DFT results

Q: What does PBEsol ΔSCF on r2SCAN+rVV10 geometries give for a C atom (in C9H17N2O3Ti; bonded to 3 H and N; one of 4 alike) of the adsorbed product of the step O-Ti(C5H5)(NMe2)2* + O3 → O-Ti(NMe2)2(C5H5O3)* (earlier: TiCp(NMe2)3 binds at O-H and loses NMe2 as HNMe2) on OH-terminated α-cristobalite SiO$_{2}$(101) bearing 4.9 single Si–OH groups per square nanometer (coverage 0.61 × 10¹⁴ cm⁻²) (remark: not checked against measurements; the product may have lower forms)?
A: The core-level C 1s binding-energy shift (relative to C bonded to 3 H and N in gaseous TiCp(NMe2)3) is 0.53 eV.